We ran PBEsol on LaAg$_{4}$In$_{2}$ (space group I4/mmm) and found that its ΔH$_{f}$ is -0.3 eV/atom.
When Pb3Ge3Si2 (space group Pmm2) is calculated with PBEsol, the ΔH$_{f}$ is 0.3 eV/atom.